DFT results

* diamond-cubic Ge in Fd-3m, Sb on Ge's site next to a vacancy of Ge, at the measured lattice, charge -1, spin 1, about C3v symmetry: r²SCAN on HSE06 geometries (remark: the ground state is unsure; probably depends on the cell's size) spin population summed over all Ge atoms 2.00 electrons, spin population summed over all Sb atoms 0.00 electrons